Simulation summary

Calculations on LaCuSbO in P4/nmm, tetragonal with DFT (r2SCAN) yield an atomic volume of 20.6 Å³ per atom.